Simulation summary

Calculations on an ordered monolayer of the phosphonic acid C6H2F5O3P (R-PO(OH)2 → RPO3H* + ½ H2, R = pentafluorophenyl) on bare Al(111) (2.9 molecules per nm², 1 per cell) with BEEF-vdW on rev-vdW-DF2 geometries (remark: not checked against measurements) yield a work function of the unfunctionalized surface of 4.26 eV. With BEEF-vdW on rev-vdW-DF2 geometries, we obtain for an ordered monolayer of the sulfonic acid C8H18O3S (R-SO3H → RSO3* + H*, R = octyl, H* on a surface anion) on adsorbate-free RuO2(110) (3.4 molecules per nm², 2 per cell) (remark: not checked against measurements; r2SCAN+rVV10's magnetism here may be an artefact) a work function of the unfunctionalized surface of 5.79 eV.